Calculated properties

Task: estimate the r2SCAN result for HfTi₂Zn₃ [P4/mmm].
Answer: V/N 16 Å^3/atom

Q: What does r2SCAN give for Ba₃Sr₆Ca₂ [C2/m]?
A: The V/N is 57 Å^3/atom.

Q: What does r2SCAN give for Li₂GeAs₂ [P2₁/c]?
A: The V/N is 21 Å^3/atom.

Task: estimate the r2SCAN result for Mg₁₁Pt₄In₉ [Cmmm].
Answer: V/N 20 Å^3/atom

Q: What does r2SCAN+rVV10 give for Cs₂BaPbSb₂ [Pmc2₁]?
A: The V/N is 42 Å^3/atom.

Q: What does r2SCAN+rVV10 give for NaTlZrCl₆ [P3̄1c]?
A: The V/N is 30 Å^3/atom.

Q: What does r2SCAN give for TiNi₂Ga₅ [I4/mmm]?
A: The V/N is 14 Å^3/atom.

Task: estimate the r2SCAN+rVV10 result for CsLiTl2Cl8 [R32].
Answer: V/N 29 Å^3/atom

Task: estimate the r2SCAN+U result for GeV(BO₃)₂ [R3̄].
Answer: V/N 9 Å^3/atom

Task: estimate the r2SCAN result for Cs4V2O3(SO4)4 [P-1].
Answer: V/N 18 Å^3/atom

Task: estimate the r2SCAN+rVV10 result for Al₇Se₁₀ [R32].
Answer: V/N 25 Å^3/atom

Task: estimate the r2SCAN result for NiAl₃ (nickel trialuminide) [P4₂/n].
Answer: V/N 14 Å^3/atom